Simulation summary

Within BEEF-vdW on rev-vdW-DF2 geometries, an ordered monolayer of the alcohol C12H26O (R-OH → RO* + ½ H2, R = dodecyl) on bare W(110) (3.54 molecules per nm², 1 per cell) (remark: this kind of calculation missed its lab check; such changes were mostly too negative) is found to have a work function change upon coating of -2.07 eV.